Simulation summary

Calculations on a freestanding HfO2 membrane with (-111) faces and 5 cation layers, derived from the monoclinic P21/c polymorph (double-sided NH3 adsorption, 3 per side per 44 Å² cell) with r2SCAN+rVV10 (remark: not checked against measurements; sensitive to the arrangement of H; the k-mesh can miss a band edge) yield an E_vac − E_VBM averaged over both surfaces of 4.43 eV, an electron affinity E_vac − E_C (avg. of both sides) of 0.72 eV and a calculated band gap E_g (counting any surface states) of 3.71 eV.
With one-shot HSE06 on r2SCAN+rVV10 orbitals and geometries, we obtain for a vacuum-separated ZrO2 (001) slab containing 12 cation planes and constructed from the non-centrosymmetric orthorhombic structure (space group Pca2_1) (polar axis along c, clean surfaces, labeled by the as-cut polarization) (remark: not checked against measurements; the film left that phase as it relaxed, and what it became depends on the search; the k-mesh can miss a band edge) an ionization potential of the positively poled surface of 8.33 eV, a VBM depth below the vacuum level of the negative polar face of 8.34 eV, an electron affinity χ of the positively poled surface of 3.07 eV, an EA (negative polar face) of 3.08 eV and a calculated band gap E_g (counting any surface states) of 5.26 eV.
Calculations on a vacuum-separated Hf0.5Zr0.5O2 (111) slab containing 5 cation planes and constructed from the non-centrosymmetric orthorhombic structure (space group Pca2_1) (P_s along c, interleaved Hf and Zr atomic layers, double-sided NH3 adsorption, 1 per side per 45 Å² cell) with one-shot HSE06 on r2SCAN+rVV10 orbitals and geometries (remark: not checked against measurements; sensitive to the arrangement of H; the k-mesh can miss a band edge) yield an ionization potential of the positively poled surface of 5.02 eV, a VBM depth below the vacuum level of the negative polar face of 6.56 eV, an electron affinity χ of the positively poled surface of 0.84 eV, an EA (negative polar face) of 2.38 eV and a calculated band gap E_g (counting any surface states) of 4.18 eV.